Li4YMgN3 (C222) by r²SCAN -> ρ_calc 2.95 g cm⁻³, formation energy ΔEcp relative to the most competing phases 107 meV per atom, E_coh per atom 3.73 eV per atom
BiPtSb (P213, cubic) by r²SCAN+rVV10 -> calculated VBM–CBM gap 0.0 eV
HfTe2 (P63mc, hexagonal) by r²SCAN+D4 -> K0 23 GPa
SnAu4Rh4Mn5 (Cmmm, orthorhombic), (100) surface plane, slab: large by r²SCAN -> energy of hydrogen adsorption with the regularized-restored SCAN (r²SCAN) functional 0.04 eV, energy of oxygen adsorption with the regularized-restored SCAN (r²SCAN) functional 1.69 eV, r²SCAN adsorption energy difference ΔE_H* − ΔE_O* -1.65 eV
CdTe, hydrogen interstitial (H_{i}) by r²SCAN+rVV10 -> H binding energy (one added atom) -2.19 eV, net cell magnetic moment change ΔM for one added H atom 0.00 Bohr magnetons
Ir3YB (Cm, monoclinic) by RPBE -> N adsorption energy (RPBE) -0.82 eV
CdS2 (P-421m) by r²SCAN+rVV10 -> atomic volume 22 Å3/atom
PdNiTe (P21/m, monoclinic) by r²SCAN+rVV10 -> atomic volume 16 Å3/atom
Fe2Ga (Pnma), (210) surface by RPBE -> O adsorption energy (RPBE) -0.52 eV
Al2Pb2O5 (Pbam, orthorhombic) by r²SCAN -> ρ_calc 6.99 g cm⁻³, formation energy ΔEcp relative to the most competing phases 164 meV per atom, E_coh per atom 5.23 eV per atom; vs measured: Al2Pb2O5 (cubic): density 6650 kg/m³, or 6.65 g/cm³
MgCdTe2 (I-42d) by a search for surface states (r²SCAN+rVV10) (remark: may differ on a face or cut of like energy) -> calculated total in-gap energy width of surface states 0.01 eV, calculated extension of filled surface states into the gap from the valence band edge 0.01 eV, calculated extension of empty surface states into the gap from the conduction band edge 0.00 eV
PdAuIn2 (Fm-3m) by r²SCAN -> atomic volume 19 Å3/atom